formula; symmetry; system; method; result
monoclinic Sc₂InBN₄; Cm; biaxial ε∥ = -1.5%, (010) plane; DFT-PBEsol; "maximum first-shell bond length around scandium 2.285 angstrom; lattice strain perpendicular to the (010) planes 2.184 %"
AlScTa2O8; P2; +2% uniaxial strain along [001]; DFT-PBEsol; "maximum first-shell bond length around scandium 2.130 angstrom; average lateral strain -0.573 %"
monoclinic InScN₂; C2/m; biaxial ε∥ = -0.8%, (001) plane; DFT-PBEsol; "maximum first-shell bond length around scandium 2.304 angstrom; lattice strain perpendicular to the (001) planes 0.512 %"
monoclinic Ga₄ScYN₆; Cm; biaxial ε∥ = -0.8%, (100) plane; DFT-r2SCAN; "maximum first-shell bond length around scandium 2.142 angstrom; lattice strain perpendicular to the (100) planes 0.801 %"
monoclinic AlScO₃; C2/m; biaxial ε∥ = +3%, (001) plane; DFT-PBEsol; "maximum first-shell bond length around scandium 2.229 angstrom; lattice strain perpendicular to the (001) planes -1.644 %"
orthorhombic Nb₂AlScO₈; C222; biaxial ε∥ = +3.6%, (010) plane; DFT-r2SCAN; "maximum first-shell bond length around scandium 2.137 angstrom; lattice strain perpendicular to the (010) planes -4.068 %"
orthorhombic AlIn₃Sc₂N₆; Pmm2; pressure: 8 GPa; DFT-PBEsol; "maximum first-shell bond length around scandium 2.251 angstrom; volume change -3.637 %"
orthorhombic TaScO₄; Cmc2₁; pressure: 5 GPa; DFT-r2SCAN; "maximum first-shell bond length around scandium 2.475 angstrom; volume change -4.219 %"
ScGaAl2N4; Pm; +1.6% biaxial strain in the (001) plane; DFT-PBE; "maximum first-shell bond length around scandium 2.162 angstrom; lattice strain perpendicular to the (001) planes -1.235 %"
orthorhombic CoSc₃C₄; Immm; -1% strain applied along the [100] axis; DFT-r2SCAN; "maximum first-shell bond length around scandium 2.370 angstrom; average lateral strain 0.246 %"
monoclinic MoVNbSc; Pm; +0.75% strain applied along the [100] axis; DFT-PBE; "maximum first-shell bond length around scandium 3.522 angstrom; average lateral strain -0.259 %"
monoclinic Ti₂ScYO₇; C2; +1% strain applied along the [100] axis; DFT-PBEsol; "maximum first-shell bond length around scandium 2.197 angstrom; average lateral strain -0.461 %"
monoclinic InSc₂YN₄; Cm; +1.5% strain applied along the [100] axis; DFT-PBEsol; "maximum first-shell bond length around scandium 2.390 angstrom; average lateral strain -0.297 %"
monoclinic Ge₂Sc₂S₂Te₃; Cm; pressure: 6 GPa; DFT-r2SCAN; "maximum first-shell bond length around scandium 2.950 angstrom; volume change -10.41 %"
orthorhombic TaPb₂ScO₆; Pmm2; biaxial ε∥ = +0.5%, (001) plane; DFT-PBEsol; "maximum first-shell bond length around scandium 2.156 angstrom; lattice strain perpendicular to the (001) planes -0.580 %"
orthorhombic ScGdO₃; -; biaxial ε∥ = -1.5%, (001) plane; DFT-PBE; "maximum first-shell bond length around scandium 2.114 angstrom; lattice strain perpendicular to the (001) planes 1.218 %"